Simulation summary

Formula & Symmetry & Functional & Cell volume per atom [Å^3/atom] \\
\hline
Y4GaInN6 & C2/m & PET-OMat-S (machine-learned potential) & 13.8 \\